{"compound": "barium palladium sulfide Ba6PdS5", "space_group": "#12", "method": "r²SCAN+rVV10", "phonon cutoff frequency [1/cm]": 246, "highest zone-centre LO frequency [1/cm]": 246, "mean phonon frequency [1/cm]": 122, "TD derived from the average phonon frequency [K]": 233, "largest phonon band gap [1/cm]": 23, "zero-point energy correction [meV per atom]": 22.6}
{"compound": "ErBa2SbO6", "space_group": "#225", "method": "r2SCAN meta-GGA", "phonon cutoff frequency [1/cm]": 764, "mean phonon frequency [1/cm]": 294, "TD derived from the average phonon frequency [K]": 565, "largest phonon band gap [1/cm]": 112, "zero-point energy correction [meV per atom]": 54.8, "specific heat at constant volume at 298 K [J/g·K]": 0.310}
{"compound": "RbF·H2O", "space_group": "#62", "method": "r2SCAN meta-GGA", "phonon cutoff frequency [1/cm]": 3353, "highest zone-centre LO frequency [1/cm]": 3339, "mean phonon frequency [1/cm]": 810, "TD derived from the average phonon frequency [K]": 1554, "largest phonon band gap [1/cm]": 1486, "zero-point energy correction [meV per atom]": 150.6}
{"compound": "barium magnesium telluride BaMgTe2", "space_group": "#62", "method": "r²SCAN+rVV10", "phonon cutoff frequency [1/cm]": 290, "highest zone-centre LO frequency [1/cm]": 290, "mean phonon frequency [1/cm]": 109, "TD derived from the average phonon frequency [K]": 210, "largest phonon band gap [1/cm]": 40, "zero-point energy correction [meV per atom]": 20.3}
{"compound": "manganese gallium selenide Mn5GaSe8", "space_group": "#216", "method": "r2SCAN meta-GGA", "phonon cutoff frequency [1/cm]": 256, "mean phonon frequency [1/cm]": 145, "TD derived from the average phonon frequency [K]": 278, "largest phonon band gap [1/cm]": 10, "zero-point energy correction [meV per atom]": 26.9, "specific heat at constant volume at 298 K [J/g·K]": 0.341}
{"compound": "rubidium palladium hydride Rb2PdH4", "space_group": "#136", "method": "r2SCAN meta-GGA", "phonon cutoff frequency [1/cm]": 1874, "mean phonon frequency [1/cm]": 604, "TD derived from the average phonon frequency [K]": 1158, "largest phonon band gap [1/cm]": 669, "zero-point energy correction [meV per atom]": 112.2, "specific heat at constant volume at 298 K [J/g·K]": 0.378}
{"compound": "Gd6Cs2N2Te7", "space_group": "#12", "method": "r²SCAN+rVV10", "phonon cutoff frequency [1/cm]": 560, "highest zone-centre LO frequency [1/cm]": 555, "mean phonon frequency [1/cm]": 135, "TD derived from the average phonon frequency [K]": 259, "largest phonon band gap [1/cm]": 99, "zero-point energy correction [meV per atom]": 25.1}
{"compound": "calcium silver scandium fluoride CaAgScF6", "space_group": "#102", "method": "r2SCAN meta-GGA", "phonon cutoff frequency [1/cm]": 564, "highest zone-centre LO frequency [1/cm]": 564, "mean phonon frequency [1/cm]": 238, "TD derived from the average phonon frequency [K]": 457, "largest phonon band gap [1/cm]": 14, "zero-point energy correction [meV per atom]": 44.3}
{"compound": "Rb3Sc3HfSe8", "space_group": "R-3m", "method": "r²SCAN+rVV10", "phonon cutoff frequency [1/cm]": 295, "highest zone-centre LO frequency [1/cm]": 295, "mean phonon frequency [1/cm]": 138, "TD derived from the average phonon frequency [K]": 265, "largest phonon band gap [1/cm]": 0, "zero-point energy correction [meV per atom]": 25.7}
{"compound": "BaRu2O6", "space_group": "P-31m", "method": "r2SCAN meta-GGA", "phonon cutoff frequency [1/cm]": 654, "mean phonon frequency [1/cm]": 351, "TD derived from the average phonon frequency [K]": 673, "largest phonon band gap [1/cm]": 59, "zero-point energy correction [meV per atom]": 65.3, "specific heat at constant volume at 298 K [J/g·K]": 0.394}
{"compound": "K2PtH4", "space_group": "P42/mnm", "method": "r2SCAN meta-GGA", "phonon cutoff frequency [1/cm]": 2083, "mean phonon frequency [1/cm]": 666, "TD derived from the average phonon frequency [K]": 1278, "largest phonon band gap [1/cm]": 767, "zero-point energy correction [meV per atom]": 123.9, "specific heat at constant volume at 298 K [J/g·K]": 0.372}
{"compound": "AgScW2O8", "space_group": "C2/c", "method": "r2SCAN meta-GGA", "phonon cutoff frequency [1/cm]": 919, "highest zone-centre LO frequency [1/cm]": 912, "mean phonon frequency [1/cm]": 368, "TD derived from the average phonon frequency [K]": 707, "largest phonon band gap [1/cm]": 12, "zero-point energy correction [meV per atom]": 68.5}
{"compound": "Ba-Pt-Al compound Ba3Pt4Al4", "space_group": "#63", "method": "r2SCAN meta-GGA", "phonon cutoff frequency [1/cm]": 357, "mean phonon frequency [1/cm]": 145, "TD derived from the average phonon frequency [K]": 279, "largest phonon band gap [1/cm]": 93, "zero-point energy correction [meV per atom]": 27.0, "specific heat at constant volume at 298 K [J/g·K]": 0.199}
{"compound": "RbPSeS2", "space_group": "#71", "method": "r²SCAN+rVV10", "phonon cutoff frequency [1/cm]": 680, "highest zone-centre LO frequency [1/cm]": 680, "mean phonon frequency [1/cm]": 206, "TD derived from the average phonon frequency [K]": 395, "largest phonon band gap [1/cm]": 99, "zero-point energy correction [meV per atom]": 38.3}
{"compound": "barium tin sulfide Ba2Sn2S5", "space_group": "#12", "method": "r²SCAN+rVV10", "remark": "has imaginary modes; may be too low, without LO-TO splitting", "phonon cutoff frequency [1/cm]": 338}
{"compound": "SnCdCu2Se2S2", "space_group": "#42", "method": "r2SCAN meta-GGA", "remark": "may be too low, without LO-TO splitting", "phonon cutoff frequency [1/cm]": 325}